Na2GeS3 (space group #41); r²SCAN, averaged at 300 K, over all directions; avg. mh* 0.95 mₑ
CrWO4 (space group #12); r²SCAN; B0 256 GPa
SrAs (space group #189); r²SCAN; magnetization M 0.00 μ_B/atom
NdGdO3 (space group #33); r²SCAN; cell volume per atom 15.4 Å³/atom
ThRu2P2 (space group #62), temperature: 300; Boltzmann equation in PET-OMat, on a structure that the potential relaxed and DFT didn't; directionally averaged lattice contribution to the thermal conductivity at 300 K (MLFF + BTE) 8.71 W/(m K); κL along the highest-κL direction (BTE, MLIP, 300 K) 10.39 W/(m K); lattice thermal conductivity along the least conductive direction at 300 K (BTE, machine-learned potential) 7.18 W/(m K); max/min LTC anisotropy at 300 K (MLIP-BTE) 1.45; average isotopically pure lattice thermal conductivity at 300 K (BTE, machine-learning potential) 8.82 W/(m K); average phonon broadening relative to mode frequency at 300 K from the BTE with a machine-learning force field 0.89 %
Nb4C3Cl2 (space group #164); vdW-DF3-opt2; cell volume per atom 13.9 Å³/atom
Fe4Ni3 (space group P-1); Meep, on r²SCAN; image contrast of the mask's dense lines 94.1 %; reticle-induced offset in best focus between two pitches 12.5 nm
Zr3Al (space group #223); GGA-PBEsol; magnetization M 0.00 μ_B/atom
ScHf3Os4 (space group #229), spin-orbit: if heavy; the Boltzmann equation for a metal (on r²SCAN's electron-phonon coupling, with PBEsol's spin-orbit correction); r2SCAN electron-phonon resistivity at 300 K, SOC-corrected where applicable 3.91 micro-ohm cm; electrical resistivity due to phonon scattering at 300 K in the direction of highest conductivity (r²SCAN plus any spin-orbit coupling correction) 3.91 micro-ohm cm; r2SCAN electrical resistivity anisotropy ratio (max/min, including any SOC correction) 1.00; electron mean free path λ at 300 K (r2SCAN, with any SOC correction) 48.9 nm; Drude scattering time τ at 300 K 51.2 fs; ρ(300 K) for 8 nm × 8 nm wire (r2SCAN, SOC-corrected where applicable) 24.1 micro-ohm cm
(100) Pb4Sn2Ta2O13 surface (space group #20); r²SCAN; ionisation energy 5.74 eV
Ta3Al2 (space group #65), compare: mixture; PBEsol against the same mixture relaxed again; energy above the competing phase assemblage at the GGA-PBEsol level 33 meV per atom
half-Heusler TiNiSn; Boltzmann equation in r²SCAN; κl,avg (300 K, phonon BTE, r2SCAN) 17.70 W/(m K); lattice thermal conductivity along the least conductive direction at 300 K (BTE, r2SCAN) 17.70 W/(m K); ratio of κL in the most conductive direction to that in the least conductive at 300 K (Boltzmann transport, r²SCAN) 1.00; mean relative phonon linewidth at 300 K (BTE, r2SCAN) 0.57 %; fraction of the phonon thermal conductivity carried by interband tunneling at 300 K (r2SCAN BTE) 0.48 %; vs experiment: thermal conductivity 7 W/(m K) (half-Heusler, 298 K, as cast, total)